Calculations on AlEt3 adsorbed on Si(100)-(2×1), with one H on each dimer atom (coverage 0.85 per nm², intact) with HSE06-D3//r2SCAN+rVV10 (remark: not checked against measurements; counts from the monomer, though the vapour can be largely dimers) yield a ΔE_ads (negative means binding) of -0.84 eV.
Calculations on the isolated neutral Sr–Ru diatomic system (energy: CM frame, scattering: classical, potential: repulsive part, state: lowest found) with scalar-relativistic LDA (remark: not checked against measurements) yield a MTCS at 100 eV of 4.48 Å², a MTCS at 300 eV of 2.98 Å², a MTCS at 1000 eV of 1.70 Å² and a MTCS at 3000 eV of 0.885 Å².
With PBE0-D3(BJ)//ωB97X-D3(BJ), we obtain for the reaction of Zn(C2H5)2 with HCOOH to form Zn(C2H5)(HCOO) and C2H6 in the gas phase an enthalpy change of the reaction at 298 K of -130.7 kJ mol⁻¹.
With r2SCAN on r2SCAN+rVV10 geometries, we obtain for a substrate-free ZrO2 film 12 cation layers thick, cut parallel to the (110) plane of the cubic Fm-3m crystal (bare surfaces, constrained to its original symmetry) (remark: not checked against measurements; keeps its phase only while its symmetry is held) a surface energy per unit area (mean of both faces) of 1.51 J/m^2, an energy above the bulk monoclinic (P21/c) polymorph of 453.8 meV per cation and an unsigned vacuum potential jump ΔV_vac between opposite faces of 0.00 eV.
Calculations on the isolated neutral Ca–Ba diatomic system (in the lowest electronic state located) with scalar-relativistic r2SCAN (remark: the basis may hold a barely bound electron too tightly) yield a HOMO eigenvalue at an interatomic distance of 0.6 Å of -0.60 eV.
Calculations on the reaction 1/2 [RuF5]2(g) + 5/2 N2H4(g) → Ru(s) + 5/2 NHNH(g) + 5 HF(g) with optB88-vdW//rev-vdW-DF2 (remark: this method missed its lab check, putting depositions too far uphill) yield a ΔE_elec of reaction of 0.17 eV, a Gibbs free energy change at 200 °C for gaseous reactants and products each at 1 bar of -3.30 eV, a Gibbs free energy change at 300 °C for gaseous reactants and products each at 1 bar of -3.94 eV and a Gibbs free energy change at 400 °C for gaseous reactants and products each at 1 bar of -4.58 eV.
Calculations on the reaction [C2F3O2]* + Ru(EtCp)2 → EtCp* + [C2F3O2]Ru(EtCp) (Ru(EtCp)2 = bis(ethylcyclopentadienyl)ruthenium) at a full inhibitor layer of CF3COOH (bound by CF3COOH + OH* → C2O2F3* + H2O; 3.4 per nm²) on a-SiO2 with a surface OH coverage of 4.1 per nm² (1.45 nm² surface unit cell) with optB88-vdW//r2SCAN+rVV10 (remark: not checked against measurements; one patch of a glass that a learned potential made; the slab has a lower form) yield a reaction energy before product desorption, relative to the separated reactants of 1.49 eV and an energy of the separated products relative to the separated reactants of 2.21 eV.
With r2SCAN, we obtain for Al-substituting Si at the [001] symmetric tilt Σ5 (210) grain boundary in CsCl-type NiAl (Al-site substitution at the site of greatest compression, GB area per solute 0.73 nm²) (remark: not checked against measurements) a segregation energy E_seg (zero: solute substituting in bulk NiAl, negative: bound) of -0.20 eV.
With r2SCAN+rVV10, we obtain for single Ta atom on suspended single-layer GaS with one V_S in the top face (at the global minimum of the potential energy surface) an out-of-plane position relative to the sheet center plane of 0.11 Å, an electrons lost by Ta according to Bader charge analysis of 0.80 e, a Hirshfeld moment on Ta of 0.57 μB, a total spin moment M_tot of 1 μB, a minimum Ta–Ga separation of 2.50 Å and a minimum Ta–S separation of 2.68 Å.
With r2SCAN+rVV10, we obtain for antipolar orthorhombic (Pbca) ZrO2 with Ga on 12.5% of the cation sites and Ta on 12.5% of the cation sites (stress-free, one quasi-random Zr24Ga4Ta4O64 cell) an effective coordination number (ECN) of Ga of 5.6, a mean Ga bond length of 2.037 Å, an effective coordination number (ECN) of Zr of 6.8, a mean Zr bond length of 2.142 Å, an effective coordination number (ECN) of Ta of 6.7 and a mean Ta bond length of 2.045 Å.
With LAK on r2SCAN geometries, we obtain for a Zn atom (bonded to 4 O; 2.60 Å from the defect) at interstitial H (charge -1; as a hydroxyl; nearest metals In at 2.4 Å, Zn at 2.6 Å, In at 2.8 Å, In at 2.8 Å and In at 3.1 Å) in amorphous InGaZnO_x (In/Ga/Zn molar ratio 4/1/1) (remark: such values missed their lab check; a learned potential made the glass; metals trap two of the electrons, and in HSE06 such forms are almost never as stable as charge +1; includes a lasting rearrangement of the glass) a QCC C_Q for Zn-67 of 29.1 MHz.
Calculations on one Kr atom in Si44N62H26 supercell representing amorphous SiN:H with 20 at% H with transition-state theory on r2SCAN+rVV10 (remark: not checked against measurements; the glass is a bond-switching model; uncertain by an order of magnitude or more; a real film may be far more permeable) yield a decadic logarithm of the gas permeability coefficient in mol/(m s Pa), low-concentration limit, 25 °C, median of 5 model cells of -86.4, a decadic logarithm of the gas permeability coefficient in mol/(m s Pa), low-concentration limit, 200 °C, median of 5 model cells of -59.9 and a decadic logarithm of the gas permeability coefficient in mol/(m s Pa), low-concentration limit, 400 °C, median of 5 model cells of -46.4.